Simulation summary

rev-vdW-DF2 run on α-cristobalite SiO2(101) with 4.9 single silanols per nm², band of the Si-O stretch of OH bonded to Si (the higher in wavenumber of 2 such; one mode per cell) at the reacting site before the step Zn-O-H* + Hf(NMe2)4 → Zn-O-Hf(NMe2)3* + HNMe2 (earlier: ZnMe2 binds at O-H and loses Me as CH4, then H2O replaces the grafted group's Me with OH, releasing CH4), 1.6 nm² cell (remark: such values missed their lab check in r2SCAN+rVV10) finished: harm. freq. = 948 1/cm